DFT results

Ba2SrCaSe4 (space group P2/m) by PBEsol (remark: without LO-TO splitting) -> highest optical phonon frequency at Γ 184 cm^-1
ordered GaP0.8Sb0.2 (space group Imm2), +1% biaxial strain in the (100) plane by HSE06 -> calculated bandgap 1.3 eV
Ca3Au2 (space group P-3m1) by optPBE-vdW -> volume 29 Å^3/atom
HfIr2Zn (space group P4/mmm) by r2SCAN+SOC -> E_form -0.8 eV/atom
SrAuZnSi2 (space group F222) by r2SCAN+rVV10+SOC -> DOS within ~0.4 eV of E_F 0.223 states/eV per atom
In3PS3 (space group Cm) by r2SCAN -> D_calc 4.150 g/cm^3, mean nearest-neighbour distance 2.462 Å, cell parameter a 13.52 Å, b-axis length 4.034 Å, c-axis lattice parameter 7.035 Å, lattice angle β of the conventional cell 100.3 °; vs experiment: In3PS3 (cubic): density 4.99 g/cm³
dimanganese nitride (Mn2N) (space group P63/mmc), at 2 GPa by PBEsol (remark: without LO-TO splitting) -> highest optical phonon frequency at Γ 614 cm^-1
Ca3PbF8 (space group Pm-3m), +1.6% biaxial strain in the (001) plane, other dimensions held by LDA -> calculated E_g (direct) 5.339 eV